DFT results

Within RPBE + transition-state theory with r2SCAN vibrations, the Al-Hf compound Al3Hf (space group I4/mmm, No. 139) (0.2 at.% excess Hf, D022 structure) (remark: the same calculation in r2SCAN missed its lab check on diffusion in compounds; a lower path may exist) is found to have a Arrhenius activation energy at 300 °C of the net-transport (not tracer) diffusivity of whole formula units (along c) of 3.01 eV, a log10 of the net-transport (not tracer) diffusivity of whole formula units in cm²/s at 100 °C (along c) of -42.8, a log10 of the net-transport (not tracer) diffusivity of whole formula units in cm²/s at 300 °C (along c) of -28.6 and a log10 of the net-transport (not tracer) diffusivity of whole formula units in cm²/s at 400 °C (along c) of -24.7.